Simulation summary

- SmMoO4F [P21/c]: DFT-r2SCAN (remark: 4f moments left out) net spin moment 0.00 μB per atom
- cesium strontium iodide [Cmcm]: r2SCAN+rVV10 net spin moment 0.00 μB per atom
- orthorhombic Bi2MoO6: r2SCANh net spin moment 0.00 μB per atom
- thortveitite-type dicalcium diarsenate [C2/m]: PBE0 net spin moment 0.00 μB per atom
- Fe3Al2B2 [Cmmm]: DFT-r2SCAN (remark: the magnetic order is undecided) net spin moment 0.00 μB per atom
- Na2HgI4 [I-42m]: r2SCAN+rVV10 net spin moment 0.00 μB per atom
- La2TmSi2 [P4/mbm]: r2SCAN+rVV10 (remark: 4f moments left out) net spin moment 0.00 μB per atom
- PbPd2O4 [I41/a]: DFT-r2SCAN net spin moment 0.00 μB per atom
- BaAu2Cd3 [P6/mmm]: DFT-r2SCAN net spin moment 0.00 μB per atom
- Mg2Pt [I4/mcm]: DFT-r2SCAN net spin moment 0.00 μB per atom
- Pr3ScO6 [R-3]: DFT-HSE06 (remark: 4f moments left out) net spin moment 0.00 μB per atom
- Sr3GeBr2 [Immm]: DFT-HSE06 net spin moment 0.00 μB per atom
- Mg3ZnSe4 [P-43m]: DFT-r2SCAN net spin moment 0.00 μB per atom
- Er7IrI12 [R-3]: DFT-HSE06 (remark: 4f moments left out) net spin moment 0.00 μB per atom
- platinum(II) sulfate [C2/c]: DFT-r2SCAN net spin moment 0.00 μB per atom
- Ni2Rh [Immm]: DFT-r2SCAN net spin moment 0.87 μB per atom
- Li7In2 [P-3m1]: DFT-r2SCAN net spin moment 0.00 μB per atom
- Tb4Se5 [I4/m]: DFT-r2SCAN (remark: 4f moments left out) net spin moment 0.00 μB per atom
- HfVP [Pnma]: DFT-r2SCAN net spin moment 0.00 μB per atom
- Rb3Au3Sb2 [R-3m]: DFT-r2SCAN net spin moment 0.00 μB per atom
- La2In3Sn3 [P4mm]: DFT-r2SCAN net spin moment 0.00 μB per atom
- zinc-blende beryllium monoxide: DFT-r2SCAN net spin moment 0.00 μB per atom
- MgRuO4 [P21/c]: DFT-r2SCAN net spin moment 0.00 μB per atom
- BaGaGe2As3 [Pnma]: r2SCAN+rVV10 net spin moment 0.00 μB per atom
- K5Li3Ti8O8(AsO4)8 [P1]: r2SCANh net spin moment 0.00 μB per atom
- Ga7AlSb8 [F-43m]: r2SCAN+rVV10 net spin moment 0.00 μB per atom
- half-Heusler YNiSb: DFT-r2SCAN net spin moment 0.00 μB per atom
- Tm3Sb [P42/n]: DFT-r2SCAN (remark: 4f moments left out; the magnetic order is undecided) net spin moment 0.17 μB per atom
- K6PbSe4 [P63mc]: DFT-r2SCAN net spin moment 0.00 μB per atom
- Rb3SbO3 [P213]: r2SCAN+rVV10 net spin moment 0.00 μB per atom
- ErNi6Si4 [P-6m2]: DFT-r2SCAN (remark: 4f moments left out) net spin moment 0.00 μB per atom
- cotunnite-type strontium dihydride [Pnma]: optB86b-vdW net spin moment 0.00 μB per atom